Q: What does DFT (PBEsol) give for the (110) surface of ZrHfN2 (P4/mmm) (11.3 Å film)?
A: The near-Fermi-level density of states (DOS, window half-width ≈ 0.2 eV) is 0.316 states/eV per atom.

Q: What does GLLB-SC give for a (11-20)-oriented surface of rhombohedral magnesium zinc selenide (MgZnSe2) (No. 160) (thickness t = 6.1 Å)?
A: The calculated direct gap Eg,dir is 4.178 eV.

Task: estimate the PBE+D3(BJ) result for an atomically thin sheet of rhombohedral cadmium tin sulfide (CdSnS2) (No. 160) (1 monolayer).
Answer: energy of cleavage 0.35 J/m²

Task: estimate the PBE0@PBE result for a (0001) film of SiO2 (about 7 Å thick).
Answer: calculated bandgap energy 6.20 eV

Task: estimate the DFT-LDA result for a (10-10)-oriented surface of wurtzite CdSe (thickness t = 14.9 Å).
Answer: calculated bandgap energy 0.92 eV
Measurements on bulk CdSe (P63mc) find a band gap of 1.8 eV (0 K).

Task: estimate the CHGNet 0.3.0 (machine-learned potential) result for a (010)-oriented surface of α-V2O5 (No. 59) (thickness t = 17.5 Å).
Answer: γ_surf 0.46 J/m²

Q: What does DFT (PBE) give for the (0001) surface of HfSn2 (P6222) (7.6 Å film) (remark: doubtful: it includes the strain energy of another functional's geometry)?
A: The γ_surf is 1.14 J/m².

Q: What does optB88-vdW give for an atomically thin sheet of trigonal MoSSe (No. 164) (5-layer-thick film) (remark: doubtful)?
A: The VBM depth below vacuum is 5.57 eV.

Task: estimate the r2SCAN meta-GGA result for a v_Lu (q = 0) center in B2 MgLu (periodic cell with 32 atoms).
Answer: mean outward NN displacement Δr around the defect -0.141 Å and maximum host-atom displacement 0.141 Å

Q: What does DFT-LDA give for SnSSe (P3m1)?
A: The hole conductivity effective mass (directional harmonic mean) is 0.646 mₑ.

Q: What does r2SCAN meta-GGA give for a (010)-oriented surface of h-TiAl2 (thickness t = 18.2 Å)?
A: The electron work function is 4.33 eV.

Q: What does r2SCAN meta-GGA give for rhombohedral titanium vanadium tantalum carbide (Ti2VTa2C5) (No. 166)?
A: The near-Fermi-level density of states (DOS, window half-width ≈ 0.4 eV) is 0.319 states/eV per atom.